{"formula": "amorphous Nb2O5", "case": "reaction Nb-O + H2S → Nb-SH + H-O of one molecule with one Nb-O bond, at one 2.01 Å bond picked for a low transition state, with the attacked Nb bonded to 5 O, and the leaving O to 2 Nb at an angle of 151° to the bond", "xc": "transition-state theory on r2SCAN+rVV10", "remark": "not checked against measurements; a learned potential made the glass; other bonds change too; the attacked bond doesn't fully break; no tunnelling or back reaction", "log10 of the prefactor in s⁻¹ (including the zero-point term, 25 °C)": 14.1, "log10 of the prefactor in s⁻¹ (including the zero-point term, 400 °C)": 13.4, "log10 of the prefactor in s⁻¹ (including the zero-point term, 900 °C)": 13.2}
{"formula": "amorphous Ga-Zn mixed oxide with a molar Ga-to-Zn ratio of 5:1", "case": "O atom (bonded to 3 Ga; 2.71 Å from the defect) at an O vacancy holding one H (charge -1; as H on metal; the missing O was bonded to 3 Ga; nearest metals Ga at 1.8 Å, Ga at 1.8 Å, Ga at 1.9 Å, Zn at 3.6 Å and Ga at 3.6 Å)", "xc": "HSE06 on r2SCAN geometries", "remark": "such values missed their lab check; a learned potential made the glass; metals trap two of the electrons", "quadrupole coupling C_Q of ¹⁷O [MHz]": 5.42}